Relaxed structures from a DFT study of a Si vacancy near the interface of Al2O3 on 4H-SiC(0001)

They can include metastable forms and reference structures, such as a clean host or a free molecule. Learned potentials proposed many of the starting structures, and made any amorphous part.

A periodic cell (Al100C150H8O162Si149, charge -1, net moment 3 μB), relaxed in HSE06:
569
Lattice="10.6706 11.0892 0 -11.5242 11.0892 0 0.2194 0.2714 24.2736" pbc="T T T"
C -3.355 11.878 0.119
C 7.742 11.876 0.129
C -0.781 3.074 0.227
C -3.792 3.736 0.219
C -4.621 6.644 0.226
C 0.428 8.199 0.213
C -5.52 9.619 0.18
C 5.577 9.618 0.188
C -1.205 14.165 0.221
C -4.219 14.828 0.214
C -7.254 15.522 0.177
C 3.847 15.517 0.183
C -5.048 17.736 0.231
C 0.002 19.289 0.214
C 0.049 0.081 0.293
C -7.676 7.507 0.277
C 3.42 7.509 0.282
C -2.427 8.904 0.251
C -8.517 10.471 0.275
C 2.579 10.471 0.276
C -0.377 11.171 0.284
C -6.358 12.599 0.315
C 4.739 12.597 0.324
C -2.853 19.992 0.257
C 2.206 2.328 0.372
C 1.281 5.228 0.371
C -1.646 5.971 0.433
C 1.78 13.417 0.375
C 0.856 16.318 0.371
C -2.073 17.059 0.434
Si -2.499 2.512 0.799
Si -6.367 6.183 0.775
Si 4.729 6.182 0.775
Si -4.213 8.391 0.795
Si 6.886 8.391 0.8
Si -5.047 11.346 0.81
Si 6.05 11.345 0.812
Si -2.924 13.601 0.794
Si -5.928 14.351 0.847
Si 0.452 1.831 0.89
Si -3.375 5.441 0.911
Si 1.694 7.007 0.874
Si -7.182 9.2 0.909
Si 3.912 9.201 0.91
Si -10.228 9.892 0.893
Si 0.865 9.892 0.889
Si -2.103 10.674 0.854
Si 8.994 10.671 0.862
Si 0.024 12.921 0.886
Si 5.172 14.35 0.852
Si -3.802 16.527 0.912
Si 1.271 18.096 0.875
Si 2.627 4.046 1.006
Si -1.195 7.694 0.996
Si -8.04 12.154 0.989
Si 3.055 12.153 0.99
Si 2.2 15.136 1.007
Si -1.617 18.78 0.996
Si -0.4 4.733 1.061
Si -0.825 15.82 1.06
C -2.504 2.513 2.728
C -6.368 6.217 2.709
C 4.728 6.219 2.709
C -4.2 8.429 2.703
C 6.901 8.43 2.717
C -2.077 10.665 2.742
C -5.057 11.38 2.725
C 6.037 11.377 2.729
C -2.926 13.603 2.713
C -5.933 14.353 2.74
C 0.486 1.797 2.781
C -3.372 5.464 2.793
C 1.742 6.962 2.778
C -1.225 7.702 2.848
C -7.208 9.198 2.774
C 3.884 9.199 2.781
C -10.185 9.919 2.782
C 0.908 9.919 2.778
C 9.018 10.659 2.759
C -8.055 12.144 2.825
C 3.04 12.14 2.832
C 0.06 12.886 2.779
C 5.17 14.35 2.755
C -3.799 16.55 2.795
C 1.319 18.051 2.779
C -1.648 18.788 2.848
C 2.609 4.02 2.85
C -0.387 4.735 2.889
C 2.185 15.107 2.851
C -0.812 15.823 2.888
Si -1.232 1.295 3.397
Si -2.108 4.228 3.436
Si -5.086 4.99 3.392
Si 3.039 5.753 3.419
Si -2.949 7.202 3.414
Si -5.916 7.946 3.36
Si 5.179 7.94 3.361
Si -8.906 8.688 3.42
Si 2.18 8.686 3.414
Si -0.809 9.44 3.423
Si -3.787 10.156 3.38
Si 7.312 10.153 3.38
Si -6.745 10.908 3.435
Si 4.338 10.904 3.417
Si -9.765 11.642 3.427
Si 1.322 11.64 3.42
Si -1.665 12.384 3.392
Si -4.638 13.109 3.368
Si 6.46 13.109 3.368
Si -7.615 13.869 3.437
Si 3.48 13.872 3.438
Si -2.535 15.309 3.438
Si -5.515 16.072 3.394
Si 2.615 16.843 3.419
Si -3.369 18.282 3.412
Si -1.225 20.523 3.422
Si 0.905 3.505 3.464
Si 0.051 6.475 3.465
Si 0.477 14.593 3.463
Si -0.369 17.56 3.465
C -3.671 10.04 5.215
C -4.608 13.276 5.207
C -1.235 1.295 5.295
C 0.905 3.507 5.338
C -2.095 4.235 5.32
C 3.037 5.741 5.31
C 0.051 6.469 5.339
C -2.946 7.192 5.304
C -5.926 7.936 5.27
C 5.173 7.948 5.27
C 2.189 8.682 5.306
C -0.79 9.437 5.309
C 7.308 10.156 5.279
C -6.905 10.865 5.262
C 4.324 10.902 5.301
C -9.777 11.647 5.312
C 1.332 11.64 5.307
C -1.652 12.387 5.291
C 6.451 13.112 5.275
C -7.633 13.868 5.317
C 3.472 13.861 5.319
C 0.484 14.593 5.337
C -2.51 15.331 5.322
C -5.517 16.092 5.291
C 5.588 16.077 5.289
C 2.614 16.823 5.311
C -0.371 17.555 5.338
C -3.369 18.293 5.301
C 1.758 19.761 5.311
C -1.226 20.522 5.308
Si 0.474 1.78 5.938
Si 2.616 4.008 5.937
Si -0.383 4.739 5.944
Si -3.373 5.477 5.924
Si -6.35 6.226 5.924
Si 4.745 6.23 5.924
Si 1.759 6.962 5.945
Si -1.241 7.711 5.926
Si -4.234 8.444 5.922
Si 6.876 8.435 5.916
Si -7.185 9.183 5.929
Si 3.897 9.175 5.921
Si -10.182 9.915 5.93
Si 0.91 9.914 5.931
Si -2.098 10.669 5.92
Si 9.011 10.658 5.918
Si 6.031 11.388 5.913
Si -8.043 12.135 5.931
Si 3.04 12.133 5.925
Si 0.049 12.867 5.935
Si -2.952 13.593 5.928
Si 8.149 13.604 5.926
Si -5.92 14.346 5.92
Si 5.183 14.354 5.919
Si 2.191 15.096 5.938
Si -0.806 15.827 5.945
Si -3.801 16.563 5.921
Si 1.335 18.048 5.947
Si -1.659 18.793 5.927
C 0.477 1.778 7.821
C 2.614 4.006 7.824
C -0.382 4.737 7.827
C -3.363 5.484 7.807
C 4.746 6.228 7.814
C 1.758 6.952 7.829
C -1.236 7.71 7.805
C -4.229 8.431 7.81
C 6.872 8.436 7.804
C -7.211 9.168 7.824
C 3.89 9.177 7.816
C 0.912 9.906 7.816
C -2.088 10.661 7.805
C 9.007 10.659 7.803
C 6.02 11.385 7.798
C -8.067 12.138 7.813
C 3.039 12.134 7.808
C 0.055 12.865 7.819
C -2.95 13.607 7.815
C 8.144 13.606 7.815
C -5.916 14.362 7.807
C 5.186 14.357 7.807
C 2.19 15.091 7.824
C -0.805 15.824 7.827
C -3.79 16.575 7.804
C 4.321 17.311 7.816
C 1.332 18.036 7.831
C -1.659 18.796 7.805
C 0.484 20.994 7.816
C -5.087 11.379 7.963
Si -0.816 3.003 8.434
Si -1.66 5.99 8.441
Si 0.471 8.181 8.448
Si -2.527 8.937 8.434
Si 8.578 8.932 8.434
Si -8.481 10.416 8.449
Si 2.611 10.415 8.45
Si -0.376 11.132 8.431
Si -3.387 11.877 8.424
Si 7.714 11.878 8.437
Si -6.351 12.629 8.411
Si 4.751 12.629 8.421
Si -9.333 13.366 8.446
Si 1.765 13.365 8.445
Si -1.244 14.09 8.432
Si -4.213 14.862 8.449
Si -7.196 15.586 8.436
Si 3.901 15.586 8.438
Si -2.086 17.075 8.44
Si -5.065 17.798 8.45
Si 0.049 19.268 8.448
Si -0.799 22.222 8.431
Si 1.329 5.226 8.458
Si -4.638 6.71 8.454
Si 3.464 7.452 8.452
Si -5.505 9.658 8.455
Si 5.597 9.662 8.456
Si 6.887 14.867 8.454
Si 0.902 16.313 8.46
Si 3.037 18.54 8.455
C -0.83 2.989 10.313
C -1.641 6.005 10.314
C -4.631 6.7 10.341
C 3.453 7.448 10.349
C 0.482 8.167 10.343
C -2.529 8.94 10.315
C 8.571 8.94 10.312
C -0.369 11.118 10.315
C -3.399 11.876 10.342
C 7.69 11.872 10.333
C 4.751 12.642 10.294
C -6.358 12.653 10.301
C -1.253 14.078 10.313
C -7.196 15.583 10.332
C 3.903 15.577 10.332
C -2.068 17.093 10.313
C -5.059 17.796 10.335
C 0.056 19.254 10.344
C -0.798 22.208 10.313
C 1.327 5.209 10.364
C -5.518 9.643 10.379
C 5.585 9.656 10.362
C -8.488 10.429 10.359
C 2.61 10.428 10.356
C -9.331 13.375 10.358
C 1.772 13.371 10.356
C -4.2 14.89 10.369
C 6.897 14.888 10.37
C 0.9 16.294 10.367
C 3.026 18.53 10.353
Si 0.471 1.764 10.895
Si 2.627 4.008 10.942
Si -0.41 4.728 10.937
Si 4.762 6.223 10.937
Si 0.906 9.885 10.947
Si -2.101 10.659 10.901
Si 8.998 10.658 10.899
Si 0.046 12.852 10.894
Si -2.969 13.593 10.893
Si 8.127 13.593 10.893
Si -5.902 14.359 10.914
Si 5.198 14.357 10.914
Si 2.2 15.094 10.943
Si -0.839 15.814 10.937
Si 4.336 17.309 10.941
Si 0.48 20.975 10.947
Si -3.309 5.544 11.032
Si 1.751 6.924 10.962
Si -1.243 7.728 10.954
Si -4.226 8.42 10.999
Si 6.874 8.422 10.991
Si -7.224 9.164 10.957
Si 3.876 9.168 10.952
Si -5.126 11.385 10.963
Si 5.975 11.384 10.974
Si -8.036 12.163 10.957
Si 3.063 12.159 10.955
Si -3.739 16.634 11.029
Si 1.325 18.01 10.964
Si -1.667 18.815 10.954
H 0.488 1.715 12.371
H 4.732 6.2 12.428
H 0.071 12.806 12.37
H 4.304 17.278 12.432
O -0.52 4.66 12.519
O -2.015 10.732 12.539
O 9.075 10.738 12.534
O -0.954 15.748 12.52
O 2.788 4.026 12.625
O 1.835 6.879 12.626
O -1.348 7.901 12.61
O -4.181 8.276 12.597
O 6.912 8.291 12.59
O -7.363 9.257 12.614
O 3.75 9.26 12.606
O 0.889 9.688 12.593
O -5.355 11.44 12.602
O 5.746 11.433 12.605
O -7.894 12.257 12.64
O 3.211 12.255 12.634
O -3.082 13.54 12.561
O 8.009 13.53 12.557
O -5.902 14.293 12.59
O 5.194 14.286 12.588
O 2.362 15.111 12.625
O 1.408 17.965 12.63
O -1.778 18.994 12.608
O 0.456 20.778 12.593
O -3.087 5.703 12.663
O -3.528 16.808 12.658
Al -6.857 10.838 13.466
Al 4.242 10.833 13.468
Al -7.485 14.009 13.543
Al 3.611 14.009 13.545
Al -3.41 18.518 13.545
Al -2.976 7.425 13.551
Al -1.738 4.104 13.654
Al 2.015 8.492 13.662
Al -0.937 9.442 13.677
Al -1.961 12.132 13.743
Al 9.133 12.138 13.741
Al -4.616 13.452 13.742
Al 6.483 13.456 13.748
Al -2.162 15.175 13.656
Al 1.595 19.588 13.659
Al -1.364 20.532 13.677
Al 2.553 5.42 13.927
Al 2.127 16.513 13.925
O -0.775 2.618 14.136
O -1.194 13.698 14.136
O -0.631 11.117 14.415
O 10.462 11.12 14.413
O -3.354 3.775 14.585
O -2.393 8.902 14.614
O -8.38 10.144 14.6
O 2.721 10.138 14.596
O -3.567 12.117 14.597
O 7.529 12.12 14.599
O -6.38 13.056 14.635
O 4.718 13.056 14.635
O -3.781 14.861 14.585
O -2.824 19.996 14.611
O 3.934 4.398 14.727
O 2.874 7.083 14.722
O 3.51 15.487 14.726
O 2.45 18.174 14.722
O 0.482 8.794 14.772
O 0.055 19.887 14.771
Al -10.023 11.027 14.874
Al 1.079 11.025 14.873
O -9.519 12.741 14.9
O 1.587 12.74 14.895
O 1.267 4.541 14.956
O 0.844 15.629 14.955
Al 0.699 2.789 15.058
O -1.325 5.218 15.051
O -5.959 10.488 15.142
O 5.141 10.485 15.141
Al 0.28 13.877 15.059
O -1.749 16.296 15.051
O -3.46 6.819 15.238
O -3.883 17.909 15.235
Al -3.131 5.139 15.718
Al -3.554 16.228 15.714
Al -4.416 11.19 15.777
Al 6.682 11.19 15.778
Al 0.145 5.482 15.976
Al -0.28 16.57 15.973
Al -7.286 9.624 16.064
Al 3.814 9.621 16.063
Al -2.945 8.385 16.217
Al -6.786 12.463 16.236
Al 4.312 12.463 16.236
Al -3.371 19.474 16.214
Al -7.086 15.477 16.413
Al 4.011 15.478 16.413
Al 2.834 7.163 16.478
Al 2.407 18.254 16.478
O -0.148 2.393 16.642
O 0.967 6.894 16.608
Al 0.371 8.622 16.597
O -10.525 10.668 16.628
O 0.577 10.667 16.627
O -0.568 13.483 16.642
O 0.539 17.983 16.605
Al -0.056 19.712 16.596
O -6.575 8.013 16.824
O 4.524 8.011 16.822
O -8.795 8.883 16.848
O 2.305 8.882 16.846
O -5.303 15.464 16.761
O 5.795 15.464 16.761
O -3.734 10.017 16.891
O 7.364 10.018 16.892
O -5.128 12.475 16.892
O 5.97 12.475 16.893
O -7.634 11.125 17.03
O 3.465 11.123 17.026
O -7.48 13.858 17.131
O 3.618 13.859 17.132
O -1.393 8.461 17.154
O -1.82 19.55 17.153
O -2.211 5.071 17.317
O 3.247 5.535 17.261
O -2.636 16.162 17.316
O 2.821 16.625 17.261
Al 0.228 0.944 17.562
O 0.347 4.707 17.635
Al -0.195 12.032 17.561
O -0.078 15.797 17.634
O -3.811 7.451 17.711
Al -4.68 14.039 17.695
Al 6.417 14.038 17.697
O -4.236 18.541 17.709
Al -1.062 3.572 17.756
Al -1.487 14.662 17.754
Al -9.184 10.439 17.859
Al 1.917 10.438 17.858
O -2.997 13.724 18.09
O 8.098 13.723 18.094
Al -5.473 7.785 18.202
Al 5.626 7.785 18.2
Al 1.879 5.164 18.415
Al -2.462 6.481 18.36
O -9.688 12.183 18.382
O 1.414 12.181 18.381
Al 1.454 16.255 18.415
Al -2.888 17.571 18.358
O -1.445 11.234 18.539
O 9.648 11.233 18.541
O 0.581 9.062 18.628
Al -8.251 13.194 18.572
Al 2.847 13.194 18.574
O 0.152 20.152 18.63
Al -3.97 10.314 18.679
Al 7.129 10.314 18.68
O -5.551 9.485 18.888
O 5.547 9.484 18.887
Al -1.198 9.067 18.981
Al -1.626 20.156 18.981
O -0.472 2.625 19.243
O 2.372 3.549 19.201
O -0.897 13.716 19.241
O 1.946 14.639 19.2
O -8.4 9.991 19.349
O 2.701 9.987 19.347
O -1.282 7.238 19.421
Al -2.378 12.553 19.399
Al 8.719 12.553 19.402
O -5.366 14.553 19.362
O 5.731 14.552 19.364
O -1.709 18.328 19.421
O -5.74 6.464 19.517
O 5.358 6.464 19.515
O -4.152 11.902 19.544
O 6.943 11.901 19.548
O -6.927 12.276 19.483
O 4.171 12.275 19.483
O -2.906 9.304 19.611
O 8.192 9.305 19.614
O 1.694 6.429 19.683
Al -6.791 10.467 19.677
Al 4.309 10.466 19.677
O 1.268 17.518 19.683
O -2.97 5.515 19.765
Al 1.779 8.419 19.844
O -3.396 16.606 19.763
Al 1.352 19.51 19.844
Al -4.627 5.12 19.949
Al -5.052 16.209 19.947
Al 1.007 2.837 20.121
Al 0.581 13.929 20.12
Al -5.615 13.146 20.459
Al 5.484 13.143 20.461
O -7.724 8.124 20.616
O 3.373 8.121 20.62
Al -1.671 6.292 20.926
Al -2.098 17.381 20.926
O -0.891 9.702 20.955
O 1.088 12.459 21.049
O -1.319 20.79 20.962
Al -6.672 6.891 21.068
Al 4.427 6.888 21.064
O -10.012 12.458 21.053
O 0.679 4.179 21.2
O -1.911 12.247 21.202
O 9.185 12.246 21.205
O 0.254 15.27 21.199
Al 1.504 5.81 21.43
Al -2.58 9.19 21.412
Al 8.516 9.189 21.416
O -6.59 10.32 21.439
O 4.509 10.318 21.44
Al 1.08 16.901 21.431
O 1.366 9.089 21.528
Al -0.375 11.352 21.498
Al 10.721 11.352 21.503
O 0.94 20.177 21.528
O 3.421 5.469 21.606
O -7.11 13.644 21.611
O 3.989 13.642 21.613
O 2.997 16.556 21.607
O -0.076 6.844 21.732
O -2.819 7.401 21.712
O -0.503 17.933 21.733
O -3.246 18.49 21.714
O -4.651 5.147 21.784
O -4.322 13.431 21.787
O 6.775 13.429 21.792
O -5.078 16.238 21.782
O -5.37 7.875 21.857
O 5.727 7.872 21.859
O -1.852 4.697 22.017
O -3.833 10.359 21.966
O 7.263 10.357 21.973
O -2.278 15.787 22.014
Al -8.072 9.327 22.052
Al 3.025 9.327 22.051
Al -8.545 12.531 22.14
Al 2.551 12.531 22.14
Al -3.271 12.032 22.383
Al 7.827 12.03 22.387
Al -3.442 3.958 22.527
Al -0.008 8.524 22.539
Al -5.348 9.595 22.494
Al 5.747 9.59 22.498
Al -3.868 15.047 22.525
Al -0.435 19.613 22.54
Al -4.213 6.785 22.575
Al -7.589 15.154 22.628
Al 3.512 15.153 22.629
Al -4.639 17.872 22.578
Al -0.259 4.22 22.745
Al -0.685 15.312 22.744
O -8.341 10.96 23.046
O 2.762 10.961 23.048
O -7.57 8.046 23.137
O 3.533 8.056 23.144
O -1.737 9.143 23.126
O -0.03 11.434 23.145
O -2.167 20.23 23.132
O 2.603 2.818 23.19
O 1.224 5.267 23.23
O -11.142 11.433 23.153
O 2.182 13.905 23.193
O 0.801 16.357 23.229
H -6.163 12.862 23.495
H 4.933 12.864 23.504
H -1.377 6.29 23.619
H -1.804 17.378 23.619
